Fe5CoGa2 [P-4m2], elements: metals | r2SCAN meta-GGA | minimum swap energy ΔE$_{swap}$ over pairs of unlike atoms -0.11 eV
LaCoGe [P4/nmm] | r2SCAN meta-GGA | minimum swap energy ΔE$_{swap}$ over pairs of unlike atoms 2.29 eV
AgRhTe$_4$ (silver rhodium telluride) [P2/m] | r2SCAN+rVV10 | minimum swap energy ΔE$_{swap}$ over pairs of unlike atoms 0.75 eV
silver tetrathioarsenate [I$\bar{4}$2m] | r2SCAN meta-GGA | minimum swap energy ΔE$_{swap}$ over pairs of unlike atoms 2.61 eV
Mo2GaC MAX phase [P63/mmc] | r2SCAN meta-GGA | minimum swap energy ΔE$_{swap}$ over pairs of unlike atoms 2.83 eV
LaMnSb$_2$ (lanthanum manganese antimonide) [P4/nmm], elements: metals | r2SCAN+rVV10 (remark: another defect is cheaper) | minimum swap energy ΔE$_{swap}$ over pairs of unlike atoms 3.20 eV
Pm2Ni [C2/m] | r2SCAN meta-GGA (remark: another defect is cheaper) | minimum swap energy ΔE$_{swap}$ over pairs of unlike atoms 3.08 eV
MnIr3 [I4/mmm] | r2SCAN meta-GGA | minimum swap energy ΔE$_{swap}$ over pairs of unlike atoms 0.47 eV
LiSnTe2 [R-3m], elements: metals | r2SCAN+rVV10 | minimum swap energy ΔE$_{swap}$ over pairs of unlike atoms 0.15 eV
DyRhSb (dysprosium rhodium antimonide) [Pnma] | r2SCAN meta-GGA (remark: another defect is cheaper) | minimum swap energy ΔE$_{swap}$ over pairs of unlike atoms 3.13 eV
ZrIrAs [Pnma], elements: metals | r2SCAN meta-GGA | minimum swap energy ΔE$_{swap}$ over pairs of unlike atoms 2.71 eV
Sr5Cu2N4 [P4/ncc], elements: metals | r2SCAN meta-GGA | minimum swap energy ΔE$_{swap}$ over pairs of unlike atoms 2.10 eV